Simulation summary

| Crystal | Symmetry | System | Method | Remark | Result |
|---|---|---|---|---|---|
| MnFe2Al | I4/mmm | Ag substituting for Mn, 1 in 8 | PBEsol | - | energy of substitution 2.60 eV |
| Fe-Ir compound Fe₃Ir | Fm-3m | neutral Fe_Ir, 32 atoms per supercell | PBEsol+DMFT | - | highest long-lived on-site d-electron moment in the paramagnetic (PM) phase 2.439 μ_B; maximum instantaneous local moment of a d shell 2.707 μ_B |
| SrHN | I4mm | (110) surface, 10.6 Å thick layer | optB88-vdW | - | surface energy σ 0.37 J/m² |
| Ba-Pt-Ga compound Ba₂Pt₅Ga₄ | Fmmm | Al_Ga, on 1 of 12 sublattice sites | HSE06 | - | density of electronic states g(E) within roughly 0.4 eV on either side of the Fermi level 0.306 states/eV per atom |
| Ti₂AlC MAX phase | P6₃/mmc | Hf_Ti, on 1 of 16 sublattice sites | optB86b-vdW | - | density of electronic states g(E) within roughly 0.4 eV on either side of the Fermi level 0.402 states/eV per atom |
| GaAl₄As₄Sb | C2 | - | PBEsol | - | atomic volume 24.0 Å^3/atom |
| indium gallium nitride In₂GaN₃ | P-4m2 | Si_In (site 3 of 3), on 1 of 16 sublattice sites | r²SCAN+D3(BJ)-ATM | - | calculated max. energy gap near EF 0.423 eV; calculated gap between the highest occupied and lowest unoccupied levels 0.000 eV |
| Co-Zn compound Co₃Zn | R-3m | (11-20) surface, 6.3 Å thick layer | HISS | doubtful: the run may have ended in a false, metastable or unconverged electronic or spin state | magnetic moment 1.45 μB per atom |